- HfPtSi (space group Pnma), (001) surface, 3.8 Å film: GGA-PBE mean distance to the closest neighbouring atom 2.492 angstrom, z_max − z_min of the slab's atomic positions 2.259 angstrom, smallest interatomic separation 2.369 angstrom
- (110)-oriented tetragonal BrClNa2 surface (space group P4/mmm, tetragonal), 14.4 Å slab: GGA-PBEsol mean distance to the closest neighbouring atom 2.841 angstrom, z_max − z_min of the slab's atomic positions 11.90 angstrom, smallest interatomic separation 2.744 angstrom
- 1T-SSeTi, 2D sheet, number of layers: 4: rev-vdW-DF2 mean distance to the closest neighbouring atom 2.461 angstrom, thickness between the outermost atoms 20.66 angstrom, avg. interlayer spacing 5.896 angstrom
- LiBeAs (space group P4/nmm), (100) surface, 7.5 Å film: GGA-PBE mean distance to the closest neighbouring atom 2.357 angstrom, z_max − z_min of the slab's atomic positions 5.769 angstrom, smallest interatomic separation 2.193 angstrom
- (010)-oriented orthorhombic Nb2O5 surface (space group Pmmn, orthorhombic), 6.4 Å slab: GGA-PBEsol mean distance to the closest neighbouring atom 1.872 angstrom, z_max − z_min of the slab's atomic positions 4.576 angstrom, smallest interatomic separation 1.825 angstrom
- triclinic C2O4Pb (space group P-1, triclinic), 2D sheet, 1L: rev-vdW-DF2 mean distance to the closest neighbouring atom 1.420 angstrom, thickness between the outermost atoms 3.474 angstrom, a-axis lattice constant 5.650 angstrom, lattice constant b 7.256 angstrom
- (110)-oriented fluorite-type CoSi2 surface, 7.5 Å slab: GGA-PBEsol mean distance to the closest neighbouring atom 2.286 angstrom, z_max − z_min of the slab's atomic positions 5.690 angstrom, smallest interatomic separation 2.281 angstrom
- (010)-oriented monoclinic B2InN4Y surface (space group Cm, monoclinic), 7.2 Å slab: GGA-PBE mean distance to the closest neighbouring atom 1.660 angstrom, z_max − z_min of the slab's atomic positions 6.072 angstrom, smallest interatomic separation 1.306 angstrom
- GeSi3O8 (space group Cmmm), (010) surface, 9.1 Å film: GGA-PBE mean distance to the closest neighbouring atom 1.767 angstrom, z_max − z_min of the slab's atomic positions 8.434 angstrom, smallest interatomic separation 1.692 angstrom
- (100)-oriented perovskite LaLuO3 surface, 8.8 Å slab: DFT-LDA mean distance to the closest neighbouring atom 2.158 angstrom, z_max − z_min of the slab's atomic positions 7.497 angstrom, smallest interatomic separation 2.047 angstrom
- (0001)-oriented rhombohedral Al2Li3 surface (space group R-3m, rhombohedral), 14.1 Å slab: GGA-PBE mean distance to the closest neighbouring atom 2.700 angstrom, z_max − z_min of the slab's atomic positions 12.87 angstrom, smallest interatomic separation 2.677 angstrom
- (11-20)-oriented rhombohedral MnSe5Zn4 surface (space group R3m, rhombohedral), 6.1 Å slab: r²SCAN mean distance to the closest neighbouring atom 2.412 angstrom, z_max − z_min of the slab's atomic positions 4.453 angstrom, smallest interatomic separation 2.378 angstrom